Calculated properties

Formula  Case  Functional  Remark  Shortest cell edge in the pseudocubic setting [Å]  Length of the middle pseudocubic axis [Å]  Longest pseudocubic axis [Å]
tetragonal (P42/nmc) Hf0.5Zr0.5O2 with Y on 12.5% of the cation sites, Ce on 6.25% of the cation sites and compensating vacancies on 3.12% of the O sites  stress-free, one quasi-random Hf13Zr13Y4Ce2O62 cell  r2SCAN+rVV10  the tetragonal cell is distorted, and is tetragonal only on average; nearer to cubic than to tetragonal  5.134  5.146  5.152